{"formula": "ScKSe2", "sg": "R3m, rhombohedral", "xc": "r2SCAN", "volume per atom [Å3/atom]": 29}
{"formula": "Sc2AlN3", "sg": "P-3m1, trigonal", "case": "+2.4% biaxial strain in the (0001) plane", "xc": "PET-OMat-S (machine-learned potential)", "average lattice thermal conductivity at 300 K [W m⁻¹ K⁻¹]": 10.74, "in-plane (⊥ c) lattice thermal conductivity at 300 K [W m⁻¹ K⁻¹]": 10.07, "c-axis component of the lattice thermal conductivity tensor at 300 K [W m⁻¹ K⁻¹]": 12.08, "mean κ_lat of the monoisotopic crystal at T = 300 K [W m⁻¹ K⁻¹]": 10.74}
{"formula": "YbAgRuSi2", "sg": "F222, orthorhombic", "xc": "PET-OMat-S (machine-learned potential)", "highest Γ-point phonon frequency of the simulation cell [cm⁻¹]": 464.4, "ΔH_mix relative to YbRu2Si2 (I4/mmm) and YbAg2Si2 (I4/mmm) [meV/atom]": 118.4}
{"formula": "Sr4MnPdO6", "sg": "C2/m, monoclinic", "xc": "PBEsol", "E_f [eV/atom]": -2.3}
{"formula": "Ti6In2O", "sg": "Fm-3m", "xc": "PBEsol", "volume per atom [Å3/atom]": 16}
{"formula": "BaB2PbO6", "sg": "R-3, rhombohedral", "case": "+1% biaxial strain in the (10-10) plane", "xc": "PBEsol", "static relative permittivity": 13}
{"formula": "W3Ge5As", "sg": "C2, monoclinic", "xc": "PBEsol", "bulk modulus B0 [GPa]": 185}
{"formula": "CdZn3Se3Te", "sg": "Cm, monoclinic", "case": "+1.5% uniaxial strain along [001]", "xc": "Stillinger-Weber (force field)", "strain-induced change in total energy [meV/atom]": 1.488, "axial stress under uniaxial loading (tensile positive) [GPa]": 1.245}